According to r²SCAN, cubic K2BiPaO6 (space group Fm-3m, cubic) has an electron effective mass mn* (density of states) of 1.3 m_e, a NC (300 K) of 3.7e+19 cm^-3, a spacing of the two lowest CBs of 1.54 eV, an effective hole mass of 2.8 m_e, a mh* (DOS) of 16 m_e and an effective density of states for holes at T = 300 K of 1.6e+21 cm^-3. According to r2SCAN+rVV10, monoclinic Na3AgPu2Se6 (space group C2/m, monoclinic) has an electron effective mass mn* (density of states) of 11 m_e, a NC (300 K) of 8.6e+20 cm^-3, a CB1–CB2 separation within the CBM spin channel of 0.00 eV, an effective hole mass of 2.0 m_e, a mh* (DOS) of 3.2 m_e and an effective density of states for holes at T = 300 K of 1.4e+20 cm^-3.